1. Sc₃InN₄ (I4/mmm): HSE06 calculated widest gap near the Fermi level 1.638 eV, calculated gap between filled and empty levels 1.638 eV
2. TaS2 (R-3m), sheet, 4 layers: PBE+D3(BJ) cleavage energy 0.6 J/m²
3. In₄Te₃ (R3̄m), neutral tellurium-site vacancy (V_Te) (site 2 of 2), supercell of 28 atoms: PBE density of states within about 0.4 eV of the Fermi level 0.392 states/eV per atom
4. BaAg₂S₂ (P3̄m1), (112̄0) surface plane, t_film = 6.5 Å: PBE0@PBE calculated band gap 2.9 eV
5. BiInSe₃ (R3m), two-dimensional (2D) nanosheet, 1L: PBE+D3(BJ) cleavage energy 0.4 J/m²
6. ScAlN₂ (R3̄m), mercury substitutional on aluminum (Hg_Al), sublattice concentration 1/8: PBE (remark: doubtful) net spin moment of the cell 0.373 μB, largest spin moment on one atom 0.051 μB
7. Hf₂Si (I4/mcm), (101) surface plane, t_film = 6.0 Å: PET-OMAD-S (machine-learned potential) surface energy 2.2 J/m²
8. ThCr2Si2-type BaPd2As2 (I4/mmm), (100) surface, 4.4 Å film: PBEsol mean distance to the nearest neighbour 2.580 Å, distance between the film's outermost nuclei 2.397 Å, shortest distance between two atoms 2.468 Å